First-principles data

| Formula | Space group | System | Method | Remark | Result |
|---|---|---|---|---|---|
| 4H-SiC | P63mc | interstitial Ti, 4H polytype, charge +2, spin 1, about C3v symmetry, nucleus: C with 4 Si at 1.85 to 1.89 Å, 3.96 Å from the atom with the most spin, mean of 3 alike | DD-PBE0 on HSE06 geometries | - | carbon-13 contact hyperfine coupling 7.87 MHz; b(¹³C) (where A∥ = a + 2b) 0.71 MHz; atomic spin population (Voronoi partitioning) 0.012 electrons |
| diamond cubic silicon | - | C_Si–H_i complex, charge 0, spin 1/2, about C3v symmetry, nucleus: C with 1 H at 1.12 Å and 3 Si at 1.97 Å, part of the defect, 3.26 Å from the atom with the most spin | r2SCAN on HSE06 geometries | in a test radical the isotropic part was over 25% off the all-electron value | carbon-13 contact hyperfine coupling 89.0 MHz; b(¹³C) (where A∥ = a + 2b) 6.72 MHz |
| diamond (carbon) | - | point defect Cl_C, charge +1, spin 1, about C2v symmetry, nucleus: C with 4 C at 1.48 to 1.56 Å, 1.48 Å from the atom with the most spin, mean of 4 alike | DD-PBE0 on HSE06 geometries | - | carbon-13 contact hyperfine coupling -8.30 MHz; b(¹³C) (where A∥ = a + 2b) 0.53 MHz; atomic spin population (Voronoi partitioning) -0.002 electrons |
| hexagonal lanthanum oxide | P-3m1, no. 164 | point defect C_O, charge -1, spin 1/2, on the O site with 6 La at a mean 2.73 Å, about D3d symmetry, nucleus: C with 6 La at 2.73 to 2.74 Å, part of the defect and with the most spin | HSE06 | - | carbon-13 contact hyperfine coupling 16.5 MHz; b(¹³C) (where A∥ = a + 2b) 55.4 MHz; atomic spin population (Voronoi partitioning) 0.798 electrons; l = 0 projected spin population in the atom's PAW sphere 0.014 electrons; site-projected net spin of p character (PAW sphere) 0.334 electrons |